We ran r2SCAN0 on distorted-rutile niobium dioxide (space group I41/a, no. 88) and found that its calculated band gap is 2.4 eV. In experiments on NbO2 (I41/a), the band gap is 0.88 eV.

We ran r2SCAN on MgBr2 (space group P-3m1) and found that its calculated band gap is 5.3 eV. Experiment gives MgBr2 (P-3m1) a band gap of 8.2 eV.